First-principles data

## the reaction Mo(PhEt)* + O* → Mo(cyclo[C(CHCH3)CHCHCHCHCH])* + OH* on Mo(111), PhEt: ethylbenzene
harmonic transition-state theory on r²SCAN+rVV10//rev-vdW-DF2 results
remark: the same calculation in rev-vdW-DF2 missed its lab check on barriers
log10 of the forward rate constant in site⁻¹ s⁻¹ at 200 °C and unit coverages: 2.5
log10 of the forward rate constant in site⁻¹ s⁻¹ at 300 °C and unit coverages: 4.1
log10 of the forward rate constant in site⁻¹ s⁻¹ at 400 °C and unit coverages: 5.3
lg(k_rev/s⁻¹) at 300 °C, site-normalised, unit coverages: 7.3

## β-Si3N4(0001) with 6.0 OH and 6.0 NH per nm², MoO2Br2 adsorbed, 1.50 nm² cell, gas at 10 Pa
transition-state theory on rev-vdW-DF2//r²SCAN+rVV10 results
remark: not checked against measurements; the slab has a lower form
log10 of the equilibrium fractional coverage by the intact molecule at 250 °C, ignoring reactions: -8.5

## vacant O site near the boundary between non-crystalline HfO2 and non-crystalline InGa3Zn2O8, distance from interface 2 into the amorphous InGa3Zn2O8: 0.7 Å
r2SCAN results
remark: one site in one model; one charge is only metastable; the glass itself may hold the carrier; the same calculation in HSE06 missed its lab check
E(+1/0) − E_V, with E_V of amorphous InGa3Zn2O8: 1.77 eV

## CH3C(O)CHC(O)O(a) → CH3C(CH)O(a) + CO2(a) on the copper (111) surface
optB88-vdW//rev-vdW-DF2 results
remark: not checked against measurements
energy change of the surface reaction, each species adsorbed on its own: 0.20 eV

## (100) silicon substrate, originally bare with buckled dimers in a p(2×2) pattern, that has taken up 6.8 × 10¹⁴ HF/cm², recoil ejection of SiF3 from the surface, recoil: 4.895 eV to whole SiF3, direction: outward normal, surface attachment: 1 Si-Si bond, depth of group's Si below highest atom: 1.17 Å, cell: 1.18 nm², temperature: 0 K, one trajectory
r²SCAN molecular dynamics results
potential energy change at 16.3 fs: 0.65 eV
potential energy change at 34.3 fs: 1.51 eV
potential energy change at 53.8 fs: 2.41 eV
potential energy change at 82.3 fs: 3.42 eV
potential energy change at 122.8 fs: 3.91 eV

## clean GaAs(110) surface, Si atom (in Cl3Si; bonded to 3 Cl, and to As of the surface) of reacted SiCl4 (split into Cl3Si (on As) and Cl (on Ga)), adsorbed at an areal density of 0.74/nm²
r²SCAN ΔSCF on r²SCAN+rVV10 geometries results
remark: its lab check passed, but had no case like this; other products may be lower
BE(Si 2p3/2) relative to E_vac of the surface prior to adsorption (single-line experimental calibration): 107.82 eV

## amorphous ternary oxide containing indium and zinc in a mole ratio of 1 to 3, Zn atom (bonded to 4 O at 1.92 to 2.15 Å), undefected host, quenched structure no. 3
r2SCAN results
remark: such values missed their lab check; a learned potential made the glass
⁶⁷Zn quadrupolar coupling constant C_Q: -25.1 MHz
EFG tensor asymmetry: 0.67

## monoclinic zirconium dioxide (space group P21/c, no. 14), chlorine incorporated on the oxygen sublattice (ClO), charge +2, spin 1/2, on the O site with 3 Zr at a mean 2.09 Å, about C1 symmetry, nucleus: Cl with 2 O at 2.40 to 2.60 Å and 4 Zr at 2.45 to 2.95 Å, part of the defect, 2.4 Å from the atom with the most spin
DD-PBE0 on HSE06 geometries results
remark: this charge is never the stable one; the isotropic part lacks core polarization
a_iso(³⁵Cl): 45.7 MHz
axial part b of the chlorine-35 hyperfine interaction (where A∥ = a + 2b): 33.5 MHz

## gaseous Ru(C6H6)2, name: bis(benzene)ruthenium
ωB97X-D3(BJ) results
shortest center-to-ligand Ru-C distance: 2.111 Å
maximum centre-to-ligand Ru–C distance: 2.999 Å
C6H6-Ru-C6H6 angle: 165 degrees

## a bilayer of α-In2Se3 (fourfold side down) on α-In2Se3 (fourfold side up) midway between AcBbA BcCaB and AcBbA CaAbC stacking, under a vertical pressure of 1 GPa, sites lettered from the bottom, anions in capitals
rev-vdW-DF2 results
remark: not checked against measurements; a layer's own planes slip at some shifts, so it may keep its form only by symmetry; sensitive to the choice of valence shells
energy (enthalpy) relative to AcBbA BcCaB stacking: 32.43 meV per unit cell
spacing of the atomic planes bounding the van der Waals gap: 2.982 Å

## amorphous ternary oxide containing indium and gallium in a mole ratio of 2 to 1, In atom (bonded to 6 O at 2.08 to 2.25 Å), undefected host, quenched structure no. 2
r2SCAN results
remark: such values missed their lab check, which had only other elements; a learned potential made the glass
C_Q(¹¹⁵In): -160 MHz
EFG tensor asymmetry: 0.41

## fluorine substituting for oxygen in amorphous InGaZnO4, O site originally coordinated by two Ga at 1.85 and 1.86 Å and one Zn at 2.11 Å
r2SCAN results
remark: a learned potential made the glass; not checked against measurements; one site in one model
O-vacancy filling reaction energy vs. ½F2 (q_empty = 0, q_filled = +1, E_F at CBM, favorable below zero): -4.74 eV
O-vacancy filling reaction energy vs. ½F2 (q_empty = +2, q_filled = +1, E_F at CBM, favorable below zero): -4.54 eV

## reaction WI3(g) → WI2(g) + I(g)
r²SCAN-D4//ωB97X-D3(BJ) results
remark: not checked against measurements
dissociation energy at 0 K: 3.12 eV

## amorphous mixed oxide of indium, gallium and zinc in the atomic proportions 1:2:1, Ga atom (neighbours O at 1.85, 1.86, 1.88 and 2.28 Å; H at 1.66 Å; nearest metal Ga at 2.87 Å; 1.66 Å from the defect) at an O vacancy holding two H (charge 0; as two H on metals; the missing O was bonded to 1 In, 2 Ga and 1 Zn; nearest metals Zn at 1.9 Å, Ga at 2.0 Å, In at 2.2 Å, Ga at 3.0 Å and Ga at 3.2 Å)
r2SCAN results
remark: not checked against measurements; a learned potential made the glass; includes a lasting rearrangement of the glass; with the core hole its sign may differ
Ga 1s BE shift (initial state only) vs. mean Ga BE of the defect-free film: -0.04 eV
initial-state ΔBE(Ga 1s) vs. the same atom without the defect: 0.04 eV

## second transition state in the aqueous cleavage of the Si-O bond of Si(OH)F2-OSiH3 (a cluster model of SiO2) by water (helped by acetic acid), 3 further explicit waters, etchant at 1 mol/L, associative path; at this point: 2 H transfers
ωB97M-V/SMD//B3LYP-D4 results
Wiberg bond index (WBI) for the Si-O bond to the departing group: 0.66
intrinsic atomic orbital (IAO) charge on the Si center: 1.97 e
IAO charge on the leaving O: -1.01 e

## regular Si atom (as a self-trapping site) near the interface of monoclinic HfO2(001) on amorphous SiO2, distance to interface 1 = 0.6 Å, in a-SiO2, O coordination number 4
r2SCAN results
remark: one site in one model; a metastable level in HSE06; the carrier is trapped on other atoms nearby; the same calculation in HSE06 missed its lab check
+2/+1 transition energy with respect to the valence-band top of monoclinic HfO2: 0.33 eV
+1/0 transition energy with respect to the valence-band top of monoclinic HfO2: 0.37 eV

## scission of SiFI3* into SiI3* and F* on the (011) face of PtSi terminated by Si (axes b < a < c)
harmonic transition-state theory on RPBE//rev-vdW-DF2 results
remark: a pose with a barely broken bond is lower; the path may rise further; only an estimate, as no saddle converged; further bonds break past the saddle
lg(k_rev/s⁻¹) at 300 °C, site-normalised, unit coverages: -2.9

## α-cristobalite SiO2(101) surface with 4.9 single silanol groups per nm², Mg atom (in C6H18HfMgN3O; bonded to O and N, and to 2 O of the surface) of the adsorbed product of the step Mg-O-H* + Hf(NMe2)4 → Mg-O-Hf(NMe2)3* + HNMe2 (earlier: MgCp2 binds at O-H and loses Cp as CpH, then H2O replaces the grafted group's Cp with OH, releasing CpH), adsorbed at an areal density of 0.61/nm²
HSE06 ΔSCF on r²SCAN+rVV10 geometries results
remark: not checked against measurements; the product may have lower forms
core-level Mg 2p3/2 binding-energy shift (relative to Mg bonded to 10 C in gaseous MgCp2): -0.77 eV

## freestanding (10-10)-oriented film of wurtzite ZnO (P63mc, 6 cation layers thick), (2×1) surface cell of 34 Å², 3 HF adsorbed per side
one-shot HSE06 on r²SCAN+rVV10 orbitals and geometries results
remark: not checked against measurements; sensitive to the arrangement of H; the k-mesh can miss a band edge
mean electron affinity χ of the two faces, referenced to the bulk conduction band minimum: 4.89 eV

## hydroxylated monoclinic HfO2(001), with 7.6 bridging OH per nm², after adsorbing 3.8 HF per nm², removal of one surface atom as H2O(g), 1.05 nm² cell
rev-vdW-DF2//r²SCAN+rVV10 results
remark: not checked against measurements; an upper bound
lowest removal energy found among the sites, with any ligands supplied by the surface: 1.23 eV

## single Bi adatom on a freestanding 1T-ZrS2 monolayer
dielectric-dependent range-separated hybrid r²SCAN results
remark: a further charge may be stable
highest thermodynamically stable charge state: 2 e
lowest stable charge state: -1 e

## pair of neutral Ar and V atoms in vacuum, lowest electronic state found, relative to the separated-atom limit
scalar-relativistic r²SCAN results
remark: not checked against measurements
interaction energy at a separation of 0.5 Å: 870.0 eV
interaction energy at a separation of 0.6 Å: 518.0 eV
interaction energy at a separation of 0.7 Å: 315.4 eV

## one Sc atom on free-standing nanoporous graphene with a H-terminated one-ring pore (6 C atoms removed, 6 rim atoms each bonded to one H), transition state for permeation through the layer
r²SCAN+rVV10 results
absolute out-of-plane displacement from the sheet mid-plane: 0.52 Å
q_Bader(Sc): 1.38 e
site-projected moment of Sc (Hirshfeld scheme): 0.74 Bohr magnetons
net magnetic moment (spin): 1 Bohr magnetons
shortest Sc–H distance d_min: 2.05 Å
shortest Sc–C distance d_min: 2.17 Å

## SiH(NMe2)3 adsorbed on TiN(111), with a full layer of NH in the places of the next N, intact molecule, surface coverage 1.08 nm^-2
rev-vdW-DF2 results
remark: not checked against measurements; an idealized termination
binding energy to the surface (negative if bound): -0.59 eV

## gaseous Ru(CO)(NH3), name: ammine(carbonyl)ruthenium
ωB97M-V//ωB97X-D3(BJ) results
remark: not checked against measurements; a ground state's spin is unsure
adiabatic ionization potential: 6.48 eV

## gaseous Si(OtBu)3⁺, singlet, cation of: tris(tert-butoxo)silicon
ωB97X-D3(BJ) results
r(Si-O) (center to ligand): 1.564 Å
O–Si–O angle: 120 deg

## the aqueous conversion of [TaCl2(OH)4]⁻ (octahedral, singlet) to [TaOCl2(OH)2(H2O)]⁻ (octahedral, singlet), balanced by liquid water
PBE0-D3(BJ)/SMD//B3LYP-D4 with no outer waters results
remark: not checked against measurements
ΔG⦵ at 25 °C: 5.9 kJ/mol

## a free-standing (011) film of 8 cation layers cut from monoclinic (P21/c) Hf0.5Zr0.5O2, Hf and Zr in alternate planes, at -1.5% biaxial strain, bare
one-shot HSE06 on r²SCAN+rVV10 orbitals and geometries results
remark: not checked against measurements; the k-mesh can miss a band edge
electron affinity from the bulk band edge for the surface with the higher vacuum level: 2.49 eV
depth of the bulk conduction band minimum below vacuum on the lower-vacuum-level side: 2.37 eV

## one Sb atom on a substrate-free 1H-MoS2 single layer with an isolated S vacancy in the upper atomic plane of S
HSE06+rVV10 on r²SCAN+rVV10 geometries results
remark: the same calculation in r2SCAN+rVV10 missed its lab check
adsorption energy at the most stable site, relative to the isolated atom (positive = bound): 3.69 eV
transition-state energy for penetration relative to the free atom: 3.92 eV
energy of the lowest-energy site referenced to the adatom on the pristine sheet: -3.38 eV
energy difference between the penetration transition state and an adatom on the pristine sheet, positive if the transition state is higher: 4.22 eV

## the gas-phase reaction TeCl(NHtBu) → TeCl + NHtBu
a collision-limit estimate on r²SCAN-D4//PBE0-D3(BJ) results
remark: not checked against measurements; spin-orbit coupling is treated only roughly
upper limit of log10 k∞ (k∞ in s⁻¹) at 200 °C: -4.2
upper limit of log10 k∞ (k∞ in s⁻¹) at 300 °C: -0.2
upper limit of log10 k∞ (k∞ in s⁻¹) at 400 °C: 2.6

## gaseous SnCl(CO), name: carbonylchlorotin
ωB97M-V//ωB97X-D3(BJ) results
remark: not checked against measurements
EA_ad: 1.34 eV

## gaseous TeH(SiH3), name: hydrido(silyl)tellurium
binary-encounter-Bethe (BEB) theory on Hartree-Fock orbitals with an ωB97M-V threshold results
remark: not checked against measurements
maximum total electron ionization cross section σ_max: 10.2 Å²
electron impact energy at maximum σ_ion: 54 eV